Calculated properties

| Formula | Space group | System | Method | Remark | Result |
|---|---|---|---|---|---|
| BeTe | P-3m1 | - | optB86b-vdW | - | lowest zone-centre optic mode frequency (negative when imaginary) 38.32 cm^-1 |
| CrCuTe4 | P2/m | - | r2SCAN | - | lowest zone-centre optic mode frequency (negative when imaginary) 50.59 cm^-1 |
| SrZrPd2 | P4/mmm | -1.5% biaxial strain parallel to (001), zero out-of-plane strain | HSE06 | - | lowest zone-centre optic mode frequency (negative when imaginary) 64.56 cm^-1 |
| WTaMoRu | P4mm | - | PBEsol | - | lowest zone-centre optic mode frequency (negative when imaginary) 110.0 cm^-1; phonon-limited in-plane resistivity ρab at room temperature 49.57 uOhm cm; 300 K lattice-scattering resistivity along c 59.67 uOhm cm; electron-phonon coupling constant λ 1.028; mean free path of electrons at room temperature 3.391 nm |
| In4GaP4As | I-4m2 | under an applied pressure of 2 GPa | GFN1-xTB (tight binding) | - | lowest zone-centre optic mode frequency (negative when imaginary) 17.46 cm^-1 |
| Ge3Pb6C | R3m | - | PBEsol | - | lowest zone-centre optic mode frequency (negative when imaginary) 13.24 cm^-1 |
| K4H4TeS3 | P1 | - | r2SCAN | - | lowest zone-centre optic mode frequency (negative when imaginary) 41.31 cm^-1; average electronic part of the relative permittivity 3.436; zero-frequency electronic refractive index (directional average) 1.853 |
| Cd6SeS3Te2 | C2 | - | PET-OMAD-S+D3(BJ) (machine-learned potential) | - | lowest zone-centre optic mode frequency (negative when imaginary) 29.44 cm^-1 |
| NaBGeO4 | I-4 | - | PBEsol | - | lowest zone-centre optic mode frequency (negative when imaginary) 160.6 cm^-1; average electronic part of the relative permittivity 2.864; zero-frequency electronic refractive index (directional average) 1.692; optical birefringence (extraordinary minus ordinary) 0.004 |
| B19 WIr | Pmma | - | HSE06 | - | lowest zone-centre optic mode frequency (negative when imaginary) 74.86 cm^-1 |
| RuB | P-6m2 | +3.6% biaxial strain parallel to (11-20), zero out-of-plane strain | HSE06 | - | lowest zone-centre optic mode frequency (negative when imaginary) 447.5 cm^-1 |
| Mg2EuAs2 | P-3m1 | (0001) biaxial strain, ε = -0.5% | r2SCAN | - | lowest zone-centre optic mode frequency (negative when imaginary) 98.71 cm^-1 |
| HfAuCuIn | F-43m | - | LDA | - | lowest zone-centre optic mode frequency (negative when imaginary) 108.3 cm^-1 |
| Cd4SSe2Te | P-4m2 | - | PBEsol+D3 | - | lowest zone-centre optic mode frequency (negative when imaginary) 19.56 cm^-1 |
| BaSnS3 | R-3c | - | PBEsol+D3 | - | lowest zone-centre optic mode frequency (negative when imaginary) -39.51 cm^-1 |
| AlBN2 | P-4m2 | - | PBEsol | - | lowest zone-centre optic mode frequency (negative when imaginary) 423.5 cm^-1; average lattice thermal conductivity at room temperature 114.7 W/mK; in-plane (⊥ c) lattice thermal conductivity at room temperature 122.9 W/mK; orientation-averaged phonon thermal conductivity at room temperature for isotopically pure material 117.5 W/mK |
| GeSi2 | I41/amd | -2% [100] uniaxial strain | r2SCAN | - | lowest zone-centre optic mode frequency (negative when imaginary) 111.0 cm^-1; average lattice thermal conductivity at room temperature 70.11 W/mK; in-plane (⊥ c) lattice thermal conductivity at room temperature 78.53 W/mK; orientation-averaged phonon thermal conductivity at room temperature for isotopically pure material 82.59 W/mK |
| BaSrSn2N4 | I-4 | +0.5% [110] uniaxial strain | PBEsol | - | lowest zone-centre optic mode frequency (negative when imaginary) 105.3 cm^-1 |
| InGa3TiSb5 | R3m | - | PET-OMat-S (machine-learned potential) | - | lowest zone-centre optic mode frequency (negative when imaginary) 20.88 cm^-1 |
| NaO2Cl | C2/c | +0.5% [001] uniaxial strain | r2SCAN+D3(BJ) | - | lowest zone-centre optic mode frequency (negative when imaginary) 81.92 cm^-1; average electronic part of the relative permittivity 2.598; zero-frequency electronic refractive index (directional average) 1.612 |
| SrCuAs | P63/mmc | - | optB88-vdW | - | lowest zone-centre optic mode frequency (negative when imaginary) 94.55 cm^-1 |
| WMo2S5Se | P3m1 | - | GFN1-xTB (tight binding) | doubtful: it relaxed to a cell whose proportions differ from the given one's by over 8% | lowest zone-centre optic mode frequency (negative when imaginary) 19.63 cm^-1 |
| HfTiSi | P4/nmm | - | HSE06 | - | lowest zone-centre optic mode frequency (negative when imaginary) 110.6 cm^-1 |
| B2 CoFe | Pm-3m | -1% biaxial strain in the (111) plane | PBEsol | - | lowest zone-centre optic mode frequency (negative when imaginary) 250.6 cm^-1 |
| TiPtHg | P4/nmm | - | MACE-MPA-0 (machine-learned potential) | - | lowest zone-centre optic mode frequency (negative when imaginary) 39.09 cm^-1 |
| K2HSeI | P21/m | - | r2SCAN | - | lowest zone-centre optic mode frequency (negative when imaginary) 34.84 cm^-1; average electronic part of the relative permittivity 2.829; zero-frequency electronic refractive index (directional average) 1.682 |
| ScIrPdIn | I-4m2 | - | r2SCAN | - | lowest zone-centre optic mode frequency (negative when imaginary) 105.5 cm^-1 |
| In3GaN3Sb | Pmm2 | - | PBEsol | - | lowest zone-centre optic mode frequency (negative when imaginary) 53.27 cm^-1 |
| half-Heusler NaZnSb | - | - | PBEsol | - | lowest zone-centre optic mode frequency (negative when imaginary) 152.9 cm^-1 |
| GaAlAsSb | Pmc21 | - | PBEsol | - | lowest zone-centre optic mode frequency (negative when imaginary) 46.75 cm^-1 |
| TaAu2 | P6/mmm | - | PBEsol+SOC | - | lowest zone-centre optic mode frequency (negative when imaginary) 45.50 cm^-1 |
| Ca2WSe5 | C2 | - | r2SCAN | - | lowest zone-centre optic mode frequency (negative when imaginary) 34.78 cm^-1 |